{"formula": "4H-SiC", "case": "F interstitial (Fᵢ), ground-state configuration along the migration path", "xc": "HSE06 hybrid DFT", "remark": "a rival form or path lies close; not checked against measurements", "lowest principal value of the force dipole tensor at defect charge q = -1, Fermi level at the top of the valence band (positive when it dilates the crystal) [eV]": 11.2, "P_2 (principal elastic dipole components ordered P_1 ≤ P_2 ≤ P_3, positive = expansive), q = -1, E_F = E_VBM [eV]": 11.2, "largest principal elastic dipole component, q = -1, Fermi level referenced to and set at the VBM (positive sign for lattice dilation) [eV]": 15.9}
{"formula": "baddeleyite-type HfO₂", "case": "Mg-H pair (Mg_Hf–Hᵢ), energetically preferred configuration in each charge state", "xc": "r2SCAN meta-GGA", "remark": "the pair may not be bound; not checked against measurements", "lowest principal value of the force dipole tensor at defect charge q = -3, Fermi level at the top of the valence band (positive when it dilates the crystal) [eV]": -1.4, "P_2 (principal elastic dipole components ordered P_1 ≤ P_2 ≤ P_3, positive = expansive), q = -3, E_F = E_VBM [eV]": 5.1, "largest principal elastic dipole component, q = -3, Fermi level referenced to and set at the VBM (positive sign for lattice dilation) [eV]": 18.9}